According to PBEsol on HSE06 geometries, C on O's site next to Ta on Zr's site in monoclinic ZrO2 (P21/c) (charge 0, spin 1/2, on the O site with 4 Zr at a mean 2.21 Å, about C1 symmetry, nucleus: Zr with 6 O at 2.04 to 2.29 Å and 1 C at 2.35 Å, 2.35 Å from the atom with the most spin) (remark: hardly checked against measurements for such a metal; this charge is never the stable one; the isotropic part lacks core polarization) has a ⁹¹Zr dipolar hyperfine term T (A∥ = a_iso + 2T) of -13.8 MHz.